Simulation summary

We ran transition-state theory on optB88-vdW//r2SCAN+rVV10 on the reaction MoO2Cl2 → MoO2Cl* + Cl* at a full inhibitor layer of CF3C2H4SH (bound by CF3C2H4SH → C3H4SF3* + ½ H2; 5.6 per nm²) on bare TiN(100) slab (10 Pa gas pressure, 1.78 nm² cell) (remark: not checked against measurements; from a constrained structure, not a true saddle; its electronic state is in doubt; the final products' energy is unknown; the top may be a constrained point on the way into the layer; with estimated vibrations) and found that its log10 of the net rate per site in s⁻¹, ignoring competing reactions (250 °C) is -35.2, its log10 of the net rate per site in s⁻¹, ignoring competing reactions (400 °C) is -27.7 and its log10 of the net rate per site in s⁻¹, ignoring competing reactions (550 °C) is -22.9.
We ran rev-vdW-DF2//r2SCAN+rVV10 on the reaction N-H* + RuCp2 → N-Ru(C5H5)* + CpH (RuCp2 = bis(cyclopentadienyl)ruthenium) on (0001) surface of β-Si3N4 bearing 6.0 Si-H bonds and 6.0 NH groups per square nanometer (1.50 nm² surface unit cell) (remark: not checked against measurements; other bonds change too; the gaseous product is hardly bound there) and found that its reaction energy (from the separated reactants to the adsorbed products) is 2.28 eV.
When the reaction MoO2(acac)2 → C10H13MoO6* + H* (by C-H scission, with the H going to the surface's N; MoO2(acac)2 = bis(acetylacetonato)dioxomolybdenum) on bare c-TaN(100) (distorted) (10 Pa gas pressure, 1.54 nm² cell) is calculated with transition-state theory on rev-vdW-DF2//r2SCAN+rVV10 (remark: this method missed its lab check on sticking probabilities; a structure isn't fully relaxed; crowded by its periodic images; its electronic state is in doubt; other bonds change too; the adsorbed molecule has a nearly broken bond; the ideal slab's distortion is peculiar to this cell; the product can fall back, so it assumes a further step that takes 1 s; with estimated vibrations), the log10 of the net rate per site in s⁻¹, ignoring competing reactions (150 °C) is -5.8, the log10 of the net rate per site in s⁻¹, ignoring competing reactions (250 °C) is -4.9, the log10 of the net rate per site in s⁻¹, ignoring competing reactions (350 °C) is -4.2 and the log10 of the net rate per site in s⁻¹, ignoring competing reactions (450 °C) is -3.7.
We ran transition-state theory on optB88-vdW//r2SCAN+rVV10 on the reaction MoO2Cl2 → MoOCl2* + O* at a full inhibitor layer of aniline (bound by aniline → C6H6N* + ½ H2; 3.5 per nm²) on W(110) + (2×1)-O(3-fold hollow) at θ = 1/2 (10 Pa gas pressure, 1.70 nm² cell) (remark: not checked against measurements; from a constrained structure, not a true saddle; the top may be a constrained point on the way into the layer; with estimated vibrations) and found that its Arrhenius activation energy of the reaction from the adsorbed state (400 °C) is 0.97 eV, its log10 of the rate constant of the reaction from the adsorbed state in s⁻¹ (400 °C) is 4.5, its log10 of the reverse rate constant in s⁻¹ (400 °C) is 6.7 and its log10 of the forward rate per site in s⁻¹, ignoring the reverse reaction (400 °C) is -5.4.
When the reaction O-H* + GaMe3 → O-GaMe2* + CH4 (GaMe3 = trimethylgallium) at a full inhibitor layer of aniline (bound by aniline + OH* → C6H6N* + H2O; 4.2 per nm²) on OH-terminated amorphous HfO2 (6.7 OH nm⁻²) (10 Pa gas pressure, 1.19 nm² cell) is calculated with transition-state theory on r2SCAN+rVV10 (remark: not checked against measurements; one patch of a glass that a learned potential made; with estimated vibrations), the log10 of the rate constant of desorption of the gaseous product in s⁻¹ (250 °C) is 12.3 and the log10 of the reaction probability per collision (250 °C) is -15.3.
We ran transition-state theory on optB88-vdW//r2SCAN+rVV10 on the reaction O-[C3H9Si]* + Mo(MeCp)(CO)2(NO) → O-Mo(CO)2(NO)* + [C3H9Si]MeCp (Mo(MeCp)(CO)2(NO) = dicarbonyl(methylcyclopentadienyl)(nitrosyl)molybdenum) at a full inhibitor layer of (dimethylamino)trimethylsilane (bound by SiMe3(NMe2) + H* → SiC3H9* + C2H7N; 2.8 per nm²) on OH-terminated amorphous SiO2 (4.1 OH nm⁻²) (10 Pa gas pressure, 1.45 nm² cell) (remark: not checked against measurements; from a constrained structure, not a true saddle; one patch of a glass that a learned potential made; the final products' energy is unknown; the slab has a lower form; with estimated vibrations) and found that its log10 of the net rate per site in s⁻¹, ignoring competing reactions (150 °C) is -42.8, its log10 of the net rate per site in s⁻¹, ignoring competing reactions (250 °C) is -34.9 and its log10 of the net rate per site in s⁻¹, ignoring competing reactions (350 °C) is -29.5.
When the reaction Hf(MeCp)2Me(OMe) → Hf(MeCp)2Me* + OMe* (Hf(MeCp)2Me(OMe) = methoxo(methyl)bis(methylcyclopentadienyl)hafnium) on Ru(0001)-(2×2)-O (0.25 ML, hcp sites) (1.01 nm² surface unit cell) is calculated with r2SCAN+rVV10 (remark: crowded by its periodic images), the Hf-O distance at the transition state (a bond that the reaction breaks) is 3.33 Å and the lower bound on the transition state's imaginary frequency is 217 cm-1.
When tricarbonyl(trimethylenemethane)ruthenium adsorbed on a full inhibitor layer of (dimethylamino)trimethylsilane (bound by SiMe3(NMe2) → SiC5H14N* + ½ H2; 1.9 per nm²), less one molecule per cell, on clean (110) facet of Cu (1.08 nm² surface unit cell) is calculated with rev-vdW-DF2//r2SCAN+rVV10 (remark: not checked against measurements), the molecular adsorption energy (negative if bound) is -1.43 eV.
We ran transition-state theory on optB88-vdW//r2SCAN+rVV10 on the reaction O-[C3H9Si]* + MoO2(acac)2 → O-MoO(acac)2(O[C3H9Si])* (MoO2(acac)2 = bis(acetylacetonato)dioxomolybdenum) at a full inhibitor layer of (dimethylamino)trimethylsilane (bound by SiMe3(NMe2) + H* → SiC3H9* + C2H7N; 2.7 per nm²), less one molecule per cell, on OH-terminated amorphous Al2O3 (7.2 OH nm⁻²) (10 Pa gas pressure, 1.11 nm² cell) (remark: not checked against measurements; an unconfirmed saddle; crowded by its periodic images; one patch of a glass that a learned potential made; the slab has a lower form; with estimated vibrations) and found that its log10 of the net rate per site in s⁻¹, ignoring competing reactions (150 °C) is -17.4, its log10 of the net rate per site in s⁻¹, ignoring competing reactions (250 °C) is -11.7 and its log10 of the net rate per site in s⁻¹, ignoring competing reactions (350 °C) is -9.9.
When the reaction Ru(chd)(CO)3 → C9H7O3Ru* + H* (by C-H scission; Ru(chd)(CO)3 = tricarbonyl(1,3-cyclohexadiene)ruthenium) on clean (0001) facet of Co (0.84 nm² surface unit cell) is calculated with r2SCAN+rVV10 (remark: not checked against measurements), the reaction energy (from the separated reactants to the adsorbed products) is -2.66 eV.
We ran HSE06-D3(BJ)//r2SCAN+rVV10 on the reaction O-H* + Hf(NMe2)4 → O-Hf(NMe2)3* + HNMe2 (Hf(NMe2)4 = tetrakis(dimethylamido)hafnium) at a full inhibitor layer of bis(dimethylamino)dimethylsilane (bound by SiMe2(NMe2)2 + H* → SiC4H12N* + C2H7N; 2.8 per nm²) on OH-terminated wz-CoO(0001), 5.7 bridge-bonded OH per nm², a model for cobalt's native oxide (1.40 nm² surface unit cell) (remark: not checked against measurements; from a constrained structure, not a true saddle) and found that its transition-state energy (relative to the separated reactants) is 5.14 eV and its activation barrier (from the adsorbed state) is 5.81 eV.
When H2 adsorbed on amorphous Ta2O5 with 4.7 OH per nm², carrying the product of O-H* + Mo(NMe2)4 → O-Mo(NMe2)3* + HNMe2 (with further changes of bonds) (1.27 nm² surface unit cell) is calculated with transition-state theory on optB88-vdW//r2SCAN+rVV10 (remark: not checked against measurements; one patch of a glass that a learned potential made; the precursor's own reaction is doubtful; the slab has a lower form), the Arrhenius activation energy of molecular desorption (250 °C) is 0.08 eV, the log10 of the rate constant of molecular desorption in s⁻¹ (150 °C) is 12.5, the log10 of the rate constant of molecular desorption in s⁻¹ (250 °C) is 12.7, the log10 of the rate constant of molecular desorption in s⁻¹ (350 °C) is 12.8 and the log10 of the rate constant of molecular desorption in s⁻¹ (450 °C) is 12.9.
We ran transition-state theory on rev-vdW-DF2//r2SCAN+rVV10 on MoF6 adsorbed on Si0.5Ge0.5(100), with OH on each dimer's Si and H on its Ge, on alternate sides of the row (1.22 nm² cell, gas at 10 Pa) (remark: not checked against measurements; an electron probably moves on adsorption; one random arrangement of the alloy) and found that its log10 of the equilibrium fractional coverage by the intact molecule, ignoring reactions (250 °C) is -3.4.
We ran transition-state theory on r2SCAN+rVV10 on the reaction O-H* + HfCp2Cl2 → O-Hf(C5H5)2Cl* + HCl (HfCp2Cl2 = dichlorobis(cyclopentadienyl)hafnium) on disordered RuO2 layer on Ru(0001), with 3.8 OH per nm² (a model of ruthenium's native oxide) (1.57 nm² cell, gas at 10 Pa) (remark: this method missed its lab check on sticking probabilities; a lower path may exist; includes a rearrangement of the surface; one patch of a glass that a learned potential made) and found that its Arrhenius activation energy of the reaction from the adsorbed state (250 °C) is 0.63 eV, its log10 of the prefactor of the reaction from the adsorbed state in s⁻¹ (250 °C) is 13.1 and its log10 of the rate constant of the reaction from the adsorbed state in s⁻¹ (250 °C) is 7.0.
We ran transition-state theory on HSE06-D3(BJ)//r2SCAN+rVV10 on the reaction MoCl5 → MoCl4* + Cl* at a full inhibitor layer of acetic acid (bound by AcOH + OH* → C2H3O2* + H2O; 4.1 per nm²), less one molecule per cell, on Mo native oxide, modeled as a-MoO3 with 4.1 OH/nm² (10 Pa gas pressure, 1.46 nm² cell) (remark: not checked against measurements; a product has no bond to the surface, and might desorb; a structure isn't fully relaxed; from a constrained structure, not a true saddle; its electronic state is in doubt; may be too low, as electrons probably enter the slab's coarsely sampled conduction band; one patch of a glass that a learned potential made; the product can fall back, so it assumes a further step that takes 1 s; the reference layer relaxed to a lower form; with estimated vibrations) and found that its log10 of the net rate per site in s⁻¹, ignoring competing reactions (250 °C) is -2.7, its log10 of the net rate per site in s⁻¹, ignoring competing reactions (400 °C) is -5.2 and its log10 of the net rate per site in s⁻¹, ignoring competing reactions (550 °C) is -6.7.
We ran ωB97M-V//r2SCAN+rVV10 on the reaction Ru(CO)3(dmbd·H)* + H2 → RuH(CO)3(dmbd·H)* + H* (with that H on an atom that held the fragment) on amorphous WO3 with 4.1 OH per nm² (a model of tungsten's native oxide), carrying the product of O-H* + Ru(dmbd)(CO)3 → O-Ru(CO)3(dmbd·H)* (1.46 nm² surface unit cell) (remark: not checked against measurements; a product has no bond to the surface, and might desorb; one patch of a glass that a learned potential made; other bonds change too) and found that its reaction energy (from the separated reactants to the adsorbed products) is -0.03 eV.
We ran optB88-vdW//r2SCAN+rVV10 on the reaction [C3H4F3S]* + MoCl5 → Cl* + [C3H4F3S]MoCl4 at a full inhibitor layer of CF3C2H4SH (bound by CF3C2H4SH → C3H4SF3* + ½ H2; 5.9 per nm²) on clean (110) facet of Mo (1.54 nm² surface unit cell) (remark: not checked against measurements; a structure isn't fully relaxed; the top may be a constrained point on the way into the layer) and found that its transition-state energy (relative to the separated reactants) is 4.96 eV.
We ran optB88-vdW//r2SCAN+rVV10 on MoO2Cl2 adsorbed on a full inhibitor layer of butanal (bound by butanal → C4H7O* + ½ H2; 5.4 per nm²) on clean (111) facet of Pt (1.67 nm² surface unit cell) (remark: not checked against measurements; the reference layer relaxed to a lower form) and found that its molecular adsorption energy (negative if bound) is -0.49 eV.
When the reaction Hf(NMe2)4 → C8H23HfN4* + H* (by C-H scission; Hf(NMe2)4 = tetrakis(dimethylamido)hafnium) at a full inhibitor layer of aniline (bound by aniline → C6H6N* + H*; 3.6 per nm²), less one molecule per cell, on clean CoSi2(111) terminated by a Si-Co-Si trilayer (1.10 nm² surface unit cell) is calculated with rev-vdW-DF2//r2SCAN+rVV10 (remark: not checked against measurements), the reaction energy (from the separated reactants to the adsorbed products) is -0.16 eV.
When tetrakis(ethylmethylamido)hafnium adsorbed on 4H-SiC(0001):H (one Si–H bond per topmost Si) (1.56 nm² surface unit cell) is calculated with ωB97M-V//r2SCAN+rVV10 (remark: not checked against measurements; on the hexagonally stacked one of this polytype's two terraces), the molecular adsorption energy (negative if bound) is -0.81 eV.
We ran r2SCAN+rVV10 on MoCl5 adsorbed on a full inhibitor layer of butanethiol (bound by BuSH → C4H9S* + H*; 4.4 per nm²), less one molecule per cell, on bare NiSi(010), in the setting Pnma, whose b is the shortest axis (1.13 nm² cell) (remark: the reference layer relaxed to a lower form; the slab has a lower form) and found that its shortest distance from the molecule's Mo to an inhibitor's S is 2.69 Å, its shortest distance from the molecule's Mo to an inhibitor's H is 1.92 Å, its shortest distance from the molecule's Cl to the surface's Ni is 2.29 Å, its height of the precursor's Mo above the undisturbed layer's top heavy atom is -2.1 Å and its net Bader charge of the adsorbed molecule is -1.12 e.